* Co3La2 (Cmce), (110) surface plane, 4.3-Å-thick slab: DFT-PBEsol E_surf 0.98 J m⁻²
* V2NbTa2C5 (Immm), (010) surface, 8.8 Å film: rev-vdW-DF2 (remark: doubtful: it includes the strain energy of another functional's geometry) E_surf 1.78 J m⁻²
* CPTiW (R3m), (11-20) surface plane, 6.3-Å-thick slab: DFT-PBEsol E_surf 2.39 J m⁻²
* rhombohedral GaLaO3 (R-3c), (11-20) surface plane, 5.6-Å-thick slab: MACE-MPA-0 (machine-learned potential) E_surf 0.84 J m⁻²
* F6GeK2 (P-3m1), (10-10) surface plane, 9.7-Å-thick slab: DFT-PBEsol E_surf 0.20 J m⁻²
* dhcp Ag, (10-10) surface plane, 9.9-Å-thick slab: DFT-PBE (remark: doubtful: it includes the strain energy of another functional's geometry) E_surf 0.75 J m⁻²; vs observed: Ag (Fm-3m): mean surface energy = 1.13 J/m²
* NbW2 (Cmmm), (010) surface plane, 4.5-Å-thick slab: RPBE (remark: doubtful: it includes the strain energy of another functional's geometry) E_surf 2.69 J m⁻²
* antifluorite Cl6K2Pt, (110) surface plane, 3.4-Å-thick slab: BLYP (remark: doubtful: it includes the strain energy of another functional's geometry) E_surf 0.13 J m⁻²